Computed values

Crystal; Symmetry; System; Functional; Remark; Result
Sn₃P₄; P4̄3m, no. 215; -; AK13; -; "mean electronic relative permittivity 9.919; long-wavelength refractive index (mean over directions) 3.149; birefringence (extraordinary less ordinary index) 0.000"
CaYAuTe3; Cmcm; -; PBEsol; doubtful; "mean electronic relative permittivity 12.32; long-wavelength refractive index (mean over directions) 3.510"
Cd₂SnSiP₄; I4̄, no. 82; biaxially strained by +2.4% in the (110) plane; r2SCAN; doubtful; "mean electronic relative permittivity 10.41; long-wavelength refractive index (mean over directions) 3.226"
InGaY2N4; R3m; +1.2% uniaxial strain along [11-20]; r2SCAN+D3(BJ); doubtful; "mean electronic relative permittivity 6.876; long-wavelength refractive index (mean over directions) 2.622"
LaLuS₃; Cmcm, no. 63; -; PBEsol; doubtful; "mean electronic relative permittivity 7.792; long-wavelength refractive index (mean over directions) 2.791"
HgMg₃Te₃Se; R3m, no. 160; -; r2SCAN; -; "mean electronic relative permittivity 6.145; long-wavelength refractive index (mean over directions) 2.479"
CsRb₂AuC₄N₄; Cc, no. 9; -; AK13; -; "mean electronic relative permittivity 2.342; long-wavelength refractive index (mean over directions) 1.530"
NaAgPbSnCl₆; R3, no. 146; -; LDA; doubtful; "mean electronic relative permittivity 4.059; long-wavelength refractive index (mean over directions) 2.015; birefringence (extraordinary less ordinary index) -0.040"
ZnPb₅Se₆; C2/m, no. 12; constrained to the CdPb₅Se₆ lattice; PBEsol; doubtful; "mean electronic relative permittivity 19.55; long-wavelength refractive index (mean over directions) 4.421"
BiNbO₄ (bismuth niobate); C2/c, no. 15; -; PBEsol; -; "mean electronic relative permittivity 6.907; long-wavelength refractive index (mean over directions) 2.628"
Ag₂HgO₄; I4₁/a, no. 88; -; PBEsol; doubtful; "mean electronic relative permittivity 11.56; mean lattice thermal conductivity at 300 K 3.388 W/(m K); lattice thermal conductivity across the c axis at 300 K 3.167 W/(m K); lattice thermal conductivity along the c axis at 300 K 3.829 W/(m K); mean lattice thermal conductivity at 300 K with a single isotope of each element 3.400 W/(m K); long-wavelength refractive index (mean over directions) 3.400"
Cs₂LiInCl₆; P3̄m1, no. 164; -; r2SCAN+D3(BJ)-ATM; -; "mean electronic relative permittivity 2.801; long-wavelength refractive index (mean over directions) 1.674; birefringence (extraordinary less ordinary index) 0.009"